DFT results

Calculations on the aqueous cleavage of the Si-O bond of Si(OSiH3)2(SiH3)-OSiH3 (a cluster model of silicon's native oxide) by OH⁻ (3 further explicit waters, etchant at 1 mol/L, associative path) with B3LYP-D4/C-PCM (remark: this method missed its lab check) yield a Gibbs energy rise at 25 °C (between the two points that set ωB97M-V's barrier) of 58.2 kJ/mol. With B3LYP-D4/C-PCM, we obtain for the Si(OH)2O(SiH2O)2 ring + OH⁻ reaction (aqueous, Si-O cleavage at Si(OH)2-O, strained SiO2 cluster model) (3 further explicit waters, etchant at 1 mol/L, associative path) (remark: this method missed its lab check) a Gibbs energy rise at 25 °C (between the two points that set ωB97M-V's barrier) of 69.4 kJ/mol. With B3LYP-D4/C-PCM, we obtain for the wet-chemical oxidation by aqueous H2O2 of the Si-Si bond of Si(OH)2-Si on a Si(100)-like edge of a 10-atom Si cage cluster passivated with H (3 further explicit waters, etchant at 1 mol/L, multistep oxidation) (remark: this method missed its lab check) a Gibbs energy rise at 25 °C (between the two points that set ωB97M-V's barrier) of 81.4 kJ/mol. Calculations on the aqueous cleavage of the Si-Si bond of SiF-Si across the dimer of a nine-atom cage cut from Si(100) and capped with H (a cluster model of silicon) by HF2⁻ (3 further explicit waters, etchant at 1 mol/L, associative path) with B3LYP-D4/C-PCM (remark: this method missed its lab check) yield a Gibbs energy rise at 25 °C (between the two points that set ωB97M-V's barrier) of 66.5 kJ/mol.